compound & space group & system & measured & theory & remark & result \\
\hline
F-for-O substitution in amorphous In-Ga oxide with 3 In to every 1 Ga & - & oxygen position formerly bound to four indium atoms at 2.13, 2.21, 2.31 and 2.64 Å, Fermi level at the bottom of the conduction band, relative to half a molecule each of F$_{2}$ and O$_{2}$ & - & HISS & a learned potential made the glass; not checked against measurements; one site in one model & formation energy at charge +1 -1.62 eV \\
gaseous MoCl(CO)4⁻ & - & singlet, anion of: tetracarbonylchloromolybdenum & - & ωB97X-D3(BJ) & - & Mo–Cl distance 2.462 Å; center-to-ligand d$_{min}$(Mo–C) 1.921 Å; maximum Mo–C distance (central atom to ligand) 2.037 Å; min ∠C-Mo-C 85 deg; maximum C–Mo–C valence angle 172 deg; smallest C–Mo–Cl bond angle 94 deg \\
CaSi & Cmcm & Si on Ca's site & - & RPBE + dilute-defect thermodynamics & not checked against measurements & effective defect formation energy E$_{f}$,eff from the local Arrhenius slope of concentration at 300 °C, stoichiometric compound 1.97 eV; apparent activation energy of defect formation at 300 °C for a 0.2 at.% Ca excess 4.43 eV; apparent activation energy of defect formation at 300 °C for a 0.2 at.% Si excess -0.01 eV \\
formation of NH$_{3}$ and GaBrCl$_{2}$(H$_{2}$O) from HBr and GaCl$_{2}$(NH$_{2}$)(H$_{2}$O) in aqueous solution & - & solutes in molecular (undissociated) form, 1 M in pure water, implicit solvation only & - & LC-ωPBE-D3(BJ)/SMD//B3LYP-D4 & checked against only a few measurements & reaction Gibbs energy Δ$_{r}$G at 25 °C -7.9 kJ mol⁻¹ \\
amorphous InGaZnO$_{4}$ with a low mass density of 5.24 g cm⁻³ & - & Ga atom (neighbours O at 1.82, 1.84, 1.87 and 1.88 Å; nearest metal Ga at 3.08 Å; 4.75 Å from the defect) at an O vacancy (charge +1; the missing O was bonded to 1 Ga and 2 Zn; nearest metals Ga at 1.9 Å, Zn at 2.3 Å, Zn at 2.3 Å, Zn at 3.1 Å and In at 3.7 Å) & - & HSE06 on r2SCAN geometries & a learned potential made the glass; this form is never the stable one in HSE06 & s-projected atomic spin population (PAW sphere) 0.006 electrons; on-site p spin magnetisation within the PAW radius 0.006 electrons; d contribution to the atomic spin moment inside the PAW sphere 0.001 electrons \\
polar orthorhombic (Pca21) ZrO$_{2}$ with N on 3.12% of the anion sites and compensating vacancies on 1.56% of the O sites & - & Zr$_{32}$O$_{61}$N$_{2}$ cell at zero stress, most favorable ferroelectric switching path found without constraints in 32 formula units & - & PBEsol & not checked against measurements; its saddle is one of uniform reversal & ferroelectric switching energy barrier 29.9 meV per formula unit \\
H$_{3}$PO$_{4}$(aq) + SiH(OSiH$_{3}$)$_{3}$(aq) → P(O)(OH)$_{2}$(OSiH(OSiH$_{3}$)$_{2}$)(aq) + SiH$_{3}$(OH)(aq) & - & solutes in molecular (undissociated) form, 1 M in pure water, implicit solvation only & - & PBE0-D3(BJ)/SMD//B3LYP-D4 & checked against only a few measurements & reaction Gibbs energy Δ$_{r}$G at 25 °C 13.8 kJ mol⁻¹ \\
In-Zn-O in the amorphous phase (In:Zn at. ratio 1:1) & - & O atom (bonded to 3 In and 1 Zn; 3.46 Å from the defect) at interstitial H (charge -1; as H on metal; nearest metals In at 1.7 Å, In at 1.9 Å, In at 2.7 Å, In at 2.8 Å and In at 3.4 Å) & - & LAK on r2SCAN geometries & such values missed their lab check; a learned potential made the glass; usually not the lowest form at this charge & C_Q(¹⁷O) -1.24 MHz \\
Cu3Au-type Cu$_{3}$Pt & - & - & - & r2SCAN (VASP) & not checked against measurements & Fermi surface area (both spin channels included) 35.8 Å⁻²; average Fermi velocity 7.94 ×10⁵ m/s; electronic density of states at the Fermi energy, N(E$_{F}$) 0.473 states/(eV atom) \\
clean Mo(110) surface & - & reaction [C4H9S]* + MoCl5 → Cl* + [C4H9S]MoCl4* at a full inhibitor layer of butanethiol (bound by BuSH → C4H9S* + ½ H2; 5.9 per nm²), less one molecule per cell,, 1.54 nm² surface unit cell & - & r2SCAN+rVV10 & - & shorter of the two Mo-S distances involved in the reaction at the transition state 2.42 Å; longer of the two reacting Mo-S distances at the TS 3.27 Å; shorter of the two Mo-Cl distances involved in the reaction at the transition state 2.56 Å; longer of the two reacting Mo-Cl distances at the TS 2.83 Å \\
the transition state for diffusion of B into the Ru/Si-terminated CsCl-type RuSi(110) surface & - & 1.4 B atoms/nm², between its most stable site up to 2.15 Å deep and that 2.15 to 4.3 Å deep & - & rev-vdW-DF2 & - & maximum host-atom displacement 0.85 Å; host strain energy E$_{strain}$ 2.44 eV \\
monoclinic hafnium dioxide & - & Va$_\text{O}$–Nb$_\text{Hf}$ pair, O site surrounded by 3 Hf atoms averaging 2.08 Å away, m$_{tot}$(q = +2) = 1 μB, m$_{tot}$(q = +1) = 0 μB & - & DD-r2SCAN & a lower electronic state was found; such values missed their lab check & Franck–Condon shift d$_{FC}$ in charge state +2, from the geometry of charge state +1 1.05 eV; S (q = +2, from the q = +1 geometry) 39; effective phonon energy ħΩ in charge state +2, along the +2/+1 configuration coordinate 22 meV; Franck–Condon shift d$_{FC}$ in charge state +1, from the geometry of charge state +2 1.07 eV; S (q = +1, from the q = +2 geometry) 37; effective phonon energy ħΩ in charge state +1, along the +2/+1 configuration coordinate 23 meV \\
gaseous Ru(EtCp)(CO)2 & - & name: dicarbonyl(ethylcyclopentadienyl)ruthenium & - & ωB97M-V//ωB97X-D3(BJ) & not checked against measurements & vertical ionisation energy (VIE) 6.94 eV; adiabatic IP (cation undergoes rearrangement) 6.53 eV; EA_vert 1.23 eV; adiabatic electron affinity 1.69 eV; VDE (anion) 2.22 eV \\
CH$_{3}$I on the Al-terminated (001) surface of θ-phase CuAl$_{2}$ & - & - & - & rev-vdW-DF2 & this method missed its lab check & adsorption energy E$_{ads}$ (negative = bound) -0.53 eV; E$_{f}$ [CH$_{4}$(g)/HI(g)/H$_{2}$(g) reference] 0.13 eV \\
Te-doped orthorhombic Pbcn Hf$_{0.5}$Zr$_{0.5}$O$_{2}$ with 12.5% of cation sites doped & - & σ = 0, single SQS configuration, Hf$_{14}$Zr$_{14}$Te$_{4}$O$_{64}$ & - & PBEsol & not checked against measurements & E − E_Pca2_1 80.3 meV per formula unit \\
hydrogen-passivated Si$_{0.5}$Ge$_{0.5}$(100)-2×1 surface (one H on each dimer atom) & - & O atom (in C3H7O2; bonded to H and C) of reacted EtCOOH (turned into C3H7O2 (with H from the slab, on Si)), coverage 0.82 × 10¹⁴ cm⁻² & - & r2SCAN ΔSCF on r2SCAN+rVV10 geometries & not checked against measurements; one random arrangement of the alloy; other products may be lower & core-level O 1s binding-energy shift (relative to O bonded to H and C in gaseous EtCOOH) -2.40 eV; initial-state part of the O 1s shift (relative to O bonded to H and C in gaseous EtCOOH) -0.52 eV; final-state (screening) part of the O 1s shift (relative to O bonded to H and C in gaseous EtCOOH) -1.88 eV \\
the reaction RuCp2* → Ru(Cp)* + (Cp)* on Ru(0001) precovered with 1.3 (Cp) per nm² & - & 1.59 nm² cell & - & RPBE//rev-vdW-DF2 & DFT didn't follow the whole path; the reactant is unbound in this method, so this means little & transition-state energy relative to the adsorbed reactant 2.15 eV \\
wurtzite Zn0.67Mg0.33O with Li on 4.17% of the cation sites and compensating vacancies on 2.08% of the O sites & - & stress-free, one quasi-random Zn30Mg16Li2O47 cell & - & PBEsol & the same calculation in HSE06 missed its lab check & calculated bandgap energy (counting any defect levels) 1.46 eV \\
180° ferroelectric domain wall parallel to (010) in the polar orthorhombic (Pca2_1) phase of Zr$_{0.986}$Si$_{0.014}$O$_{2}$ & - & tetragonal distortion pattern preserved across the wall, polar layers aligned, single random configuration of 216 sites & - & PBEsol on r2SCAN+rVV10 geometries & not checked against measurements; a lower form on the path isn't counted & DW energy 227 mJ/m² \\
CH$_{3}$CHCHC adsorbate on the Al/Ir-terminated IrAl(110) facet & - & - & - & RPBE//rev-vdW-DF2 & the same calculation in rev-vdW-DF2 missed its lab check & formation energy w.r.t. CH$_{4}$(g) + H$_{2}$(g) 5.32 eV \\
neutral Cd atom interacting with a neutral Hf atom in vacuum & - & state: lowest found, energy reference: free atoms & - & scalar-relativistic ωB97M-V & not checked against measurements & energy relative to the separated atoms at R = 0.4 Å 7750.9 eV; energy relative to the separated atoms at R = 0.45 Å 5350.0 eV; energy relative to the separated atoms at R = 0.5 Å 3772.2 eV; energy relative to the separated atoms at R = 0.6 Å 2028.1 eV; energy relative to the separated atoms at R = 0.7 Å 1159.0 eV; energy relative to the separated atoms at R = 0.8 Å 677.9 eV \\
*AlH(CH$_{3}$)I → *AlHI + *CH$_{3}$ on the Al-terminated (110) facet of Al$_{3}$Ti & - & - & - & optB88-vdW//rev-vdW-DF2 & the same calculation in rev-vdW-DF2 missed its lab check; the top lies below the separated reactants or products & transition-state energy relative to the adsorbed reactant 0.40 eV; E$_{TS}$ relative to the gas-phase reactant -1.49 eV \\
tin at the coincidence-lattice interface of copper (111) with the oxygen-terminated (0001) face of α-phase Al$_{2}$O$_{3}$ & - & most compressed Cu site, solute density 1/0.72 nm⁻², coincidence cell 13:4, twist 13.9°, ε(Al$_{2}$O$_{3}$) = -4.2%, -4.2% & - & r2SCAN & not checked against measurements; an idealized interface, with no sites tried inside the Al2O3; the host has moments that may be an artifact & dopant or impurity segregation energy, bulk Cu substitutional site as zero (negative if trapped) -1.74 eV \\
amorphous In-Ga-Zn oxide (In:Ga:Zn = 1:3:2) & - & Zn atom (bonded to 5 O at 2.05 to 2.14 Å), defect-free, quenched sample 3 & - & LAK on r2SCAN geometries & such values missed their lab check; a learned potential made the glass & ⁶⁷Zn quadrupolar coupling constant C_Q 18.4 MHz \\
an N vacancy near the interface of Si3N4 on the polar faces of GaN & - & 5.3 Å into the amorphous Si3N4 from interface 2, the N face, (000-1), of GaN against Si3N4, at a site bonded to 3 Si, Fermi level at the VBM of GaN, against N2 molecules & - & HISS & one site in one model; not checked against measurements & formation energy of the defect with charge q = 0 3.27 eV; formation energy of the defect with charge q = -1 6.36 eV \\
In$_{2}$O$_{3}$ in the amorphous phase & - & O atom (bonded to 4 In; 3.11 Å from the defect) at interstitial H (charge -1; as a hydroxyl; nearest metals In at 2.7 Å, In at 2.7 Å, In at 2.8 Å, In at 3.0 Å and In at 3.1 Å) & - & r2SCAN & such values missed their lab check; a learned potential made the glass; it may ionize in a larger cell; metals trap two of the electrons, and in HSE06 such forms are almost never as stable as charge +1 & C_Q(¹⁷O) -2.09 MHz; asymmetry parameter of the nuclear quadrupole interaction 0.41 \\
Ag adatom at a close-packed Cu(100) step & - & - & - & PBEsol & the same calculation in r2SCAN+rVV10 missed its lab check on barriers & hopping activation energy on the upper side of the step, on the terrace 0.455 eV; hopping activation energy along the base of the step 0.264 eV; step-descent barrier by hopping, from the upper step edge 0.712 eV; step-edge (Ehrlich–Schwoebel) barrier for interlayer hopping, descent saddle minus terrace saddle 0.314 eV; interlayer diffusion barrier by the exchange (push-out) mechanism, from the upper step edge 0.771 eV; excess energy of the exchange-descent transition state over the terrace-diffusion transition state 0.372 eV \\
fragmentation of surface-bound MoO(OH)Cl into surface-bound MoOCl and OH on the (001) face of beta-Mo$_{2}$N terminated by molybdenum and nitrogen & - & - & - & harmonic transition-state theory on optB88-vdW//rev-vdW-DF2 & the same calculation in rev-vdW-DF2 missed its lab check on barriers & decadic logarithm of the forward rate coefficient in s⁻¹ at 200 °C 6.8; decadic logarithm of the forward rate coefficient in s⁻¹ at 300 °C 7.8; decadic logarithm of the forward rate coefficient in s⁻¹ at 400 °C 8.5; log₁₀(k_−1/s⁻¹), reverse step, per site with θ = 1 for each reacting adsorbate, T = 300 °C 9.5 \\
N-doped 180° (010) domain wall (N on the O site) in the polar orthorhombic Pca2_1 phase of HfO$_{2}$ & - & sign-flipped tetragonal distortion, zero polar-layer shift, Pbca-like at the wall, q = -1, defect at x = 0.25, y = 0.75, z = 0.25 of the nonpolar parent cell, 3-fold O site, areal density 1/(53 Å²) on the wall, wall migration with oxygen passing through the plane of cations & - & LDA on r2SCAN+rVV10 geometries & not checked against measurements & domain-wall propagation barrier in the absence of the defect, at equal wall area 0.840 eV \\
hexagonal gallium(III) nitride & - & Si$_\text{N}$ center, charge-state-specific ground-state geometry & GaN (P63mc): defect level above the valence band = 0.19 eV (for Si, acceptor, N site) & DD-r2SCAN & not checked against measurements & (−/0) thermodynamic transition level above the valence band edge 2.06 eV; dε(0/-1)/dP, referenced to the VBM 8 meV/GPa; d[E$_{C}$ − ε(0/-1)]/dP 30 meV/GPa \\
aqueous-phase scission of the silicon–tin bond in SiF$_{3}$-SnH$_{3}$ (a molecular model for SiGeSn) by HF & - & 1 M etchant, 3 more waters treated explicitly, associative channel & - & ωB97M-V/SMD//B3LYP-D4 & this method missed its lab check & G(reactant complex) − G(separated reactants) at 25 °C 29.0 kJ mol⁻¹; relative Gibbs free energy of TS1 (Si-F bond forming and 2 H transfers, 25 °C, separated reactants set to zero) 35.1 kJ mol⁻¹; free energy of intermediate 1 (adduct) at 25 °C with respect to the separated reactants 5.0 kJ mol⁻¹; free energy of the second transition state (Si–Sn bond breaking) relative to the isolated reactants at 25 °C 59.6 kJ mol⁻¹; ΔG of the second intermediate vs. separated reactants (bond broken, new group bound to the center, 25 °C) 48.3 kJ mol⁻¹; free-energy change for forming the third intermediate (cleaved bond, new group at the reaction centre) from the separated reactants at 25 °C 42.9 kJ mol⁻¹ \\
ReAl$_{6}$ & Cmcm & atomic site-swapping disorder, long-range order parameter S = 0.75, with 1 fully ordered and 0 fully disordered, static lattice, directionally averaged & - & r2SCAN + Kubo-Greenwood on PBEsol geometries & not checked against measurements; the perfect host distorts too & ρ$_{0}$ 169 μΩ-cm \\